When a substitutional gold impurity in diamond-cubic Ge [#227] (at the measured lattice, charge -2, spin 1/2, about Cs symmetry, nucleus: Ge with 4 Ge at 2.45 to 2.46 Å, 2.45 Å from the atom with the most spin, mean of 2 alike) is calculated with DD-PBE0 on HSE06 geometries (remark: sensitive to the k-mesh; the isotropic part lacks core polarization), the isotropic hyperfine coupling A_iso of the ⁷³Ge nucleus is -8.54 MHz and the anisotropic ⁷³Ge hyperfine coupling constant b (A∥ = a + 2b) is -1.32 MHz.

When the fluorine–aluminum complex (F_O–Al_Ge) in hexagonal GeO₂ (charge +1, spin 1/2, about C1 symmetry, nucleus: Ge with 4 O at 1.73 to 1.74 Å, 3.54 Å from the atom with the most spin) is calculated with r2SCAN on HSE06 geometries (remark: HSE06, which gave the structure, may spread the hole too far; the isotropic part lacks core polarization), the isotropic hyperfine coupling A_iso of the ⁷³Ge nucleus is 2.53 MHz and the anisotropic ⁷³Ge hyperfine coupling constant b (A∥ = a + 2b) is -0.06 MHz.

We ran DD-PBE0 on HSE06 geometries on Mn on Si's site in zinc-blende SiGe [F-43m] (an ordered alloy, charge 0, spin 3/2, about C3v symmetry, nucleus: Ge with 3 Si at 2.38 Å and 1 Mn at 2.45 Å, 2.45 Å from the atom with the most spin) (remark: may be spin-contaminated; sensitive to the k-mesh; rough, as it's sensitive to the k-mesh; the isotropic part lacks core polarization) and found that its isotropic hyperfine coupling A_iso of the ⁷³Ge nucleus is 3.88 MHz and its anisotropic ⁷³Ge hyperfine coupling constant b (A∥ = a + 2b) is -0.38 MHz.

When the germanium–calcium complex (Ge_Al–Ca_Al) in wurtzite AlN (charge -1, spin 1/2, about C1 symmetry, nucleus: Ge with 4 N at 1.88 to 2.01 Å, part of the defect and with the most spin) is calculated with PBEsol on HSE06 geometries (remark: this charge is never the stable one; the isotropic part lacks core polarization), the isotropic hyperfine coupling A_iso of the ⁷³Ge nucleus is -450 MHz and the anisotropic ⁷³Ge hyperfine coupling constant b (A∥ = a + 2b) is -7.06 MHz.